Calculated properties

At the HSE06@PBE level, the (110) surface of ordered AlP0.5As0.5 (space group Pmn21) (d_slab = 6.8 Å) shows an ionization energy of 6.02 eV.

According to r2SCAN+D3(BJ), a neutral vacancy on the S sublattice (next to 3 W) in WVS4 (tungsten vanadium sulfide) (space group P-6m2) (24-site supercell) has a mean outward displacement of first-shell atoms from the defect site of -0.039 Å and a largest atomic shift in the host crystal of 0.047 Å.

At the DFT-PBEsol level, a Pb dopant on an In site (site 3 of 3) in La2CoIn8 intermetallic (space group P4/mmm) (doped with 12.5% lead) shows a density of states within about 0.4 eV of the Fermi energy of 0.520 states/eV per atom.

According to DFT (LDA), the (10-10) surface of LiBaBi intermetallic (space group P-62m) (d_slab = 14.5 Å) has an ionization energy of 2.85 eV.